When the gas-phase silylation Ru(C2H5)Cp(CO)2 + Si2H6 → Ru(SiH3)Cp(CO)2 + SiH3CH2CH3 is calculated with transition-state theory with Eckart tunneling on r2SCAN-D4//ωB97X-D3(BJ) (remark: not checked against measurements; part of the path wasn't followed, so the barrier may be higher), the log10 rate constant (cm3 molecule-1 s-1, 100 °C, high-P limit) is -40.3, the log10 rate constant (cm3 molecule-1 s-1, 200 °C, high-P limit) is -35.1, the log10 rate constant (cm3 molecule-1 s-1, 300 °C, high-P limit) is -31.6 and the log10 rate constant (cm3 molecule-1 s-1, 400 °C, high-P limit) is -29.2.